Within PBEsol, the (110) surface of FeSi in Pm-3m (17.4 Å film) is found to have a D(E) averaged from about 0.2 eV below to about 0.2 eV above EF of 0.329 states/eV per atom.
Within LDA, the (10-10) surface of Pt2In3 in P-3m1 (7.9 Å film) is found to have a D(E) averaged from about 0.2 eV below to about 0.2 eV above EF of 0.329 states/eV per atom.
Within HISS, a thin (101)-oriented layer of Cu2 Pd3 V1 (about 13 Å thick ({301} on the underlying tetragonal axes)) is found to have a D(E) averaged from about 0.2 eV below to about 0.2 eV above EF of 0.392 states/eV per atom.
Within r²SCAN, the (001) facet of Fe1 Nb8 in Fmmm (13.6 Å film) is found to have a D(E) averaged from about 0.2 eV below to about 0.2 eV above EF of 1.070 states/eV per atom.
Within HSE06, the (010) facet of Ni2 Si2 Y3 in Immm (6.1 Å film) is found to have a D(E) averaged from about 0.2 eV below to about 0.2 eV above EF of 0.728 states/eV per atom.
The (100) facet of Ir1 La1 Pt1 Si2 in P4/nmm (6.3 Å film) was studied in r²SCAN, where its D(E) averaged from about 0.2 eV below to about 0.2 eV above EF equals 0.652 states/eV per atom.
Within HSE06, the (010) facet of Co2 Ni3 Pt1 in Amm2 (6.4 Å film) (remark: doubtful: the run may have ended in a false, metastable or unconverged electronic or spin state) is found to have a D(E) averaged from about 0.2 eV below to about 0.2 eV above EF of 0.252 states/eV per atom, a spin polarization P close to the Fermi level of 0.62 % and a maximum atom-resolved spin moment of 2.231 μB.
Within HSEsol, the (11-20) surface of CoPdNi4 in P3m1 (3.8 Å film) (remark: doubtful: the run may have ended in a false, metastable or unconverged electronic or spin state) is found to have a D(E) averaged from about 0.2 eV below to about 0.2 eV above EF of 0.278 states/eV per atom, a spin polarization P close to the Fermi level of 6.46 % and a maximum atom-resolved spin moment of 2.232 μB.
Within r2SCAN+SOC, the (110) facet of Ag2 F6 Ga1 Pd1 in P-1 (12.9 Å film) (remark: doubtful: the cells may differ in a second way, such as a distortion that only some of them made, so their differences needn't come from the stated change) is found to have a D(E) averaged from about 0.2 eV below to about 0.2 eV above EF of 0.350 states/eV per atom.
The (11-20) facet of Bi1 C2 Ga1 Sc4 in P-6m2 (5.0 Å film) was studied in PBEsol, where its D(E) averaged from about 0.2 eV below to about 0.2 eV above EF equals 0.465 states/eV per atom.
Within PBEsol, the (11-20) surface of Ti2InN in R-3m (7.7 Å film) is found to have a D(E) averaged from about 0.2 eV below to about 0.2 eV above EF of 0.633 states/eV per atom.
Within r²SCAN, the (110) facet of Ni1 Ti4 Zn1 in P4/mmm (4.2 Å film) is found to have a D(E) averaged from about 0.2 eV below to about 0.2 eV above EF of 1.253 states/eV per atom.
Within HSE06, a thin (10-10)-oriented layer of Mo1 Si1 V1 (about 12 Å thick (on the ordered crystal's own axes), with Hf for the outermost V) is found to have a D(E) averaged from about 0.2 eV below to about 0.2 eV above EF of 0.317 states/eV per atom.
The (100) facet of Co1 Mn1 Ni2 in I4/mmm (6.9 Å film) was studied in LDA, where its D(E) averaged from about 0.2 eV below to about 0.2 eV above EF equals 1.558 states/eV per atom, its spin polarization P close to the Fermi level equals -7.44 % and its maximum atom-resolved spin moment equals 3.655 μB.
The (010) facet of La2 Pd2 Rh1 Sn3 Y1 in Amm2 (19.6 Å film) was studied in optB86b-vdW, where its D(E) averaged from about 0.2 eV below to about 0.2 eV above EF equals 0.552 states/eV per atom.
The (001) facet of Ga1 Rh5 Y6 in Immm (21.7 Å film) was studied in r²SCAN, where its D(E) averaged from about 0.2 eV below to about 0.2 eV above EF equals 0.581 states/eV per atom.
The (100) facet of In3 Ti1 in I4/mmm (6.2 Å film) was studied in r2SCAN+SOC (remark: doubtful), where its D(E) averaged from about 0.2 eV below to about 0.2 eV above EF equals 0.945 states/eV per atom.
The (010) surface of AuZn5 in P21/m (12.0 Å film) was studied in optB88-vdW (remark: doubtful), where its D(E) averaged from about 0.2 eV below to about 0.2 eV above EF equals 0.264 states/eV per atom.
Within r²SCAN, B19 VPt in Pmma is found to have a D(E) averaged from about 0.2 eV below to about 0.2 eV above EF of 0.966 states/eV per atom and a mean Fermi speed of 3.291 10⁵ m/s.
An isolated sheet of Ag2 Br6 Rh1 in P-31m (1 layer) was studied in r2SCAN+D3(BJ), where its D(E) averaged from about 0.2 eV below to about 0.2 eV above EF equals 1.200 states/eV per atom.
The (100) surface of BaMg2AuSi in I4mm (4.5 Å film) was studied in HSEsol (remark: doubtful), where its D(E) averaged from about 0.2 eV below to about 0.2 eV above EF equals 0.480 states/eV per atom.
The (100) facet of Ca1 Co1 Si1 in P4/nmm (17.4 Å film) was studied in r2SCAN+rVV10, where its D(E) averaged from about 0.2 eV below to about 0.2 eV above EF equals 0.664 states/eV per atom.
The (110) facet of Co1 Ni1 Sb2 Zr2 in I-42d (6.4 Å film) was studied in r2SCAN+rVV10, where its D(E) averaged from about 0.2 eV below to about 0.2 eV above EF equals 0.486 states/eV per atom.
A (100) film of HfNbAg (about 8 Å thick, with Au for the outermost Ag) was studied in MGGAC, where its D(E) averaged from about 0.2 eV below to about 0.2 eV above EF equals 0.756 states/eV per atom.
Within r2SCAN+SOC, the (010) facet of Ca1 Ga2 Pt1 in Cmcm (5.0 Å film) (remark: doubtful) is found to have a D(E) averaged from about 0.2 eV below to about 0.2 eV above EF of 0.728 states/eV per atom.
Within rMS-RPBEl, the (110) surface of MgYPdAu in F-43m (9.6 Å film) is found to have a D(E) averaged from about 0.2 eV below to about 0.2 eV above EF of 0.620 states/eV per atom.
Within LDA, a thin (100)-oriented layer of Al1 Ca1 Pt1 (about 7 Å thick, with Sn for the outermost Al) is found to have a D(E) averaged from about 0.2 eV below to about 0.2 eV above EF of 0.476 states/eV per atom.
Pd2 Ta1 in I4/mmm was studied in HSE06, where its D(E) averaged from about 0.2 eV below to about 0.2 eV above EF equals 0.320 states/eV per atom and its mean Fermi speed equals 5.956 10⁵ m/s.
Within PBEsol, the (10-10) facet of Ag6 La1 Sr2 in P6/mmm (21.3 Å film) (remark: doubtful) is found to have a D(E) averaged from about 0.2 eV below to about 0.2 eV above EF of 0.526 states/eV per atom.
The (111) facet of Fe1 Ga6 Y2 in Fm-3m (4.9 Å film) was studied in r²SCAN, where its D(E) averaged from about 0.2 eV below to about 0.2 eV above EF equals 0.344 states/eV per atom and its maximum atom-resolved spin moment equals 2.605 μB.
Within r²SCAN, the (010) facet of Al2 Ga1 Ru3 in Cmmm (19.0 Å film) is found to have a D(E) averaged from about 0.2 eV below to about 0.2 eV above EF of 0.869 states/eV per atom.
Within optB88-vdW, the (001) facet of Ir2 Ni1 O6 in P42/mnm (13.9 Å film) is found to have a D(E) averaged from about 0.2 eV below to about 0.2 eV above EF of 0.600 states/eV per atom, a spin polarization P close to the Fermi level of -7.31 % and a maximum atom-resolved spin moment of 1.255 μB.